Computed values

According to r2SCAN+U, perovskite samarium orthochromite has a highest phonon frequency of 715 cm-1, a mean phonon frequency of 358 cm-1, a Debye temperature of the mean phonon frequency of 686 K, a widest phonon gap of 94 cm-1, a zero point energy of 66.5 meV/atom and an isochoric specific heat at 298 K of 0.382 J/(g K).

According to DFT-r2SCAN, hcp nickel has a highest phonon frequency of 287 cm-1, a mean phonon frequency of 193 cm-1, a Debye temperature of the mean phonon frequency of 371 K, a widest phonon gap of 0 cm-1, a zero point energy of 36.0 meV/atom and an isochoric specific heat at 298 K of 0.394 J/(g K). Measurements on Ni (phase not stated) find a Debye temperature of 456 K (1 to 19 K, calorimetric, low-temperature limit).

According to r2SCAN+U+rVV10, monoclinic FeF4 (iron(IV) fluoride) in P2_1/c, No. 14 has a highest phonon frequency of 827 cm-1, a highest longitudinal phonon frequency at gamma of 820 cm-1, a mean phonon frequency of 316 cm-1, a Debye temperature of the mean phonon frequency of 606 K, a widest phonon gap of 127 cm-1 and a zero point energy of 58.8 meV/atom.

According to DFT-r2SCAN, monoclinic As1 Ca2 N1 Zn1 in P2_1/m, No. 11 has a highest phonon frequency of 678 cm-1, a highest longitudinal phonon frequency at gamma of 678 cm-1, a mean phonon frequency of 220 cm-1, a Debye temperature of the mean phonon frequency of 423 K, a widest phonon gap of 195 cm-1 and a zero point energy of 41.0 meV/atom.

At the DFT-r2SCAN level, monoclinic O4 Pu1 Sr1 in C2/m, No. 12 (remark: may be too low, without LO-TO splitting) shows a highest phonon frequency of 738 cm-1.

At the DFT-r2SCAN level, tetragonal Al1 Ca1 F1 Ge1 in P4/nmm, No. 129 (remark: may be too low, without LO-TO splitting) shows a highest phonon frequency of 395 cm-1.

According to DFT-r2SCAN, Ba3V2O3S4 in P63 has a highest phonon frequency of 857 cm-1, a highest longitudinal phonon frequency at gamma of 853 cm-1, a mean phonon frequency of 245 cm-1, a Debye temperature of the mean phonon frequency of 471 K, a widest phonon gap of 320 cm-1 and a zero point energy of 45.6 meV/atom.

At the DFT-r2SCAN level, rhombohedral Nb3 O24 P6 Sn1 in R3, No. 146 (remark: has imaginary modes; may be too low, without LO-TO splitting) shows a highest phonon frequency of 1244 cm-1.

According to DFT-r2SCAN, rhombohedral O6 Ru1 Y3 in R-3, No. 148 has a highest phonon frequency of 659 cm-1, a mean phonon frequency of 331 cm-1, a Debye temperature of the mean phonon frequency of 635 K, a widest phonon gap of 15 cm-1, a zero point energy of 61.5 meV/atom and an isochoric specific heat at 298 K of 0.427 J/(g K).

According to DFT-r2SCAN, Ag2RhF6 in P42/mnm (remark: has imaginary modes; may be too low, without LO-TO splitting) has a highest phonon frequency of 545 cm-1.

According to DFT-r2SCAN, Na4B2O5 in C2/c has a highest phonon frequency of 1462 cm-1, a highest longitudinal phonon frequency at gamma of 1447 cm-1, a mean phonon frequency of 450 cm-1, a Debye temperature of the mean phonon frequency of 863 K, a widest phonon gap of 128 cm-1 and a zero point energy of 83.7 meV/atom.

At the DFT-r2SCAN level, hexagonal Mo1 N2 Zn1 in P6_3mc, No. 186 (remark: may be too low, without LO-TO splitting) shows a highest phonon frequency of 870 cm-1.

According to r2SCAN+rVV10, triclinic Ag3Cr(NH3)6(CN)6·2H2O in P-1, No. 2 has a highest phonon frequency of 3766 cm-1, a highest longitudinal phonon frequency at gamma of 3766 cm-1, a mean phonon frequency of 1072 cm-1, a Debye temperature of the mean phonon frequency of 2057 K, a widest phonon gap of 1122 cm-1 and a zero point energy of 199.4 meV/atom.

At the r2SCAN+rVV10 level, monoclinic As1 Cd1 Sb1 Sn1 in Cc, No. 9 (remark: may be too low, without LO-TO splitting) shows a highest phonon frequency of 222 cm-1.

At the r2SCAN+U level, monoclinic B2 Ba2 O6 V1 in C2/m, No. 12 shows a highest phonon frequency of 1324 cm-1, a highest longitudinal phonon frequency at gamma of 1323 cm-1, a mean phonon frequency of 449 cm-1, a Debye temperature of the mean phonon frequency of 862 K, a widest phonon gap of 246 cm-1 and a zero point energy of 83.6 meV/atom.

At the DFT-r2SCAN level, SrS2O7 in P-1 shows a highest phonon frequency of 1348 cm-1, a highest longitudinal phonon frequency at gamma of 1348 cm-1, a mean phonon frequency of 500 cm-1, a Debye temperature of the mean phonon frequency of 960 K, a widest phonon gap of 249 cm-1 and a zero point energy of 93.0 meV/atom.

At the r2SCAN+rVV10 level, rhombohedral In2 Te6 Zn3 in R3, No. 146 shows a highest phonon frequency of 206 cm-1, a highest longitudinal phonon frequency at gamma of 206 cm-1, a mean phonon frequency of 116 cm-1, a Debye temperature of the mean phonon frequency of 223 K, a widest phonon gap of 16 cm-1 and a zero point energy of 21.6 meV/atom.

At the DFT-r2SCAN level, monoclinic AgSCN (silver rhodanide) in C2/c, No. 15 shows a highest phonon frequency of 2197 cm-1, a highest longitudinal phonon frequency at gamma of 2197 cm-1, a mean phonon frequency of 402 cm-1, a Debye temperature of the mean phonon frequency of 772 K, a widest phonon gap of 1378 cm-1 and a zero point energy of 74.8 meV/atom.

At the DFT-r2SCAN level, Sb2O(SO4)2 in P41212 shows a highest phonon frequency of 1221 cm-1, a highest longitudinal phonon frequency at gamma of 1221 cm-1, a mean phonon frequency of 458 cm-1, a Debye temperature of the mean phonon frequency of 879 K, a widest phonon gap of 195 cm-1 and a zero point energy of 85.2 meV/atom.

At the DFT-r2SCAN level, tetragonal ordered Hf0.5Ti0.5N in P4/mmm, No. 123 shows a highest phonon frequency of 647 cm-1, a mean phonon frequency of 343 cm-1, a Debye temperature of the mean phonon frequency of 658 K, a widest phonon gap of 130 cm-1, a zero point energy of 63.8 meV/atom and an isochoric specific heat at 298 K of 0.305 J/(g K).

At the DFT-r2SCAN level, hexagonal C3 Ca3 N3 Rh1 in P6_3/m, No. 176 shows a highest phonon frequency of 1814 cm-1, a mean phonon frequency of 434 cm-1, a Debye temperature of the mean phonon frequency of 833 K, a widest phonon gap of 1108 cm-1, a zero point energy of 80.7 meV/atom and an isochoric specific heat at 298 K of 0.618 J/(g K).

At the r2SCAN+rVV10 level, Cu2CdSnTe2S2 in Fmm2 (remark: may be too low, without LO-TO splitting) shows a highest phonon frequency of 309 cm-1.

According to r2SCAN+U, monoclinic Cr3 Cu1 O16 P4 in Pm, No. 6 (remark: may be too low, without LO-TO splitting) has a highest phonon frequency of 1157 cm-1.

According to r2SCAN+rVV10, tetragonal Bi2 O2 Sr5 in P4/mmm, No. 123 has a highest phonon frequency of 398 cm-1, a mean phonon frequency of 145 cm-1, a Debye temperature of the mean phonon frequency of 277 K, a widest phonon gap of 17 cm-1, a zero point energy of 26.9 meV/atom and an isochoric specific heat at 298 K of 0.239 J/(g K).

According to r2SCAN+rVV10, orthorhombic C3H10Mn2N2Se2 in Cmc2_1, No. 36 has a highest phonon frequency of 3380 cm-1, a highest longitudinal phonon frequency at gamma of 3380 cm-1, a mean phonon frequency of 1125 cm-1, a Debye temperature of the mean phonon frequency of 2159 K, a widest phonon gap of 1333 cm-1 and a zero point energy of 209.3 meV/atom.

According to r2SCAN+rVV10, triclinic Cl4 Gd1 Na1 in P-1, No. 2 has a highest phonon frequency of 301 cm-1, a highest longitudinal phonon frequency at gamma of 301 cm-1, a mean phonon frequency of 150 cm-1, a Debye temperature of the mean phonon frequency of 288 K, a widest phonon gap of 0 cm-1 and a zero point energy of 27.9 meV/atom.

At the DFT-r2SCAN level, Sm3Cu3Sb4 in I-43d shows a highest phonon frequency of 193 cm-1, a mean phonon frequency of 123 cm-1, a Debye temperature of the mean phonon frequency of 236 K, a widest phonon gap of 0 cm-1, a zero point energy of 22.9 meV/atom and an isochoric specific heat at 298 K of 0.214 J/(g K).

According to DFT-r2SCAN, Mg2ZnP2 in P3m1 has a highest phonon frequency of 408 cm-1, a highest longitudinal phonon frequency at gamma of 408 cm-1, a mean phonon frequency of 216 cm-1, a Debye temperature of the mean phonon frequency of 414 K, a widest phonon gap of 7 cm-1 and a zero point energy of 40.1 meV/atom.

According to DFT-r2SCAN, marcasite-type iron diselenide in Pnnm, No. 58 has a highest phonon frequency of 353 cm-1, a highest longitudinal phonon frequency at gamma of 353 cm-1, a mean phonon frequency of 220 cm-1, a Debye temperature of the mean phonon frequency of 422 K, a widest phonon gap of 0 cm-1 and a zero point energy of 40.9 meV/atom. When it is measured, the Debye temperature is 366 K (calorimetric, low-temperature limit).

According to r2SCAN+U, trigonal Co1 O6 Sn1 Te1 in P-31c, No. 163 has a highest phonon frequency of 698 cm-1, a mean phonon frequency of 388 cm-1, a Debye temperature of the mean phonon frequency of 744 K, a widest phonon gap of 44 cm-1, a zero point energy of 72.2 meV/atom and an isochoric specific heat at 298 K of 0.410 J/(g K).

According to DFT-r2SCAN, Cu2ZnSiSeS3 in Cm has a highest phonon frequency of 515 cm-1, a highest longitudinal phonon frequency at gamma of 515 cm-1, a mean phonon frequency of 221 cm-1, a Debye temperature of the mean phonon frequency of 424 K, a widest phonon gap of 89 cm-1 and a zero point energy of 41.1 meV/atom.

At the DFT-r2SCAN level, orthorhombic Cu1 Nd2 Rb1 S4 in Cmcm, No. 63 shows a highest phonon frequency of 328 cm-1, a highest longitudinal phonon frequency at gamma of 327 cm-1, a mean phonon frequency of 163 cm-1, a Debye temperature of the mean phonon frequency of 312 K, a widest phonon gap of 29 cm-1 and a zero point energy of 30.3 meV/atom.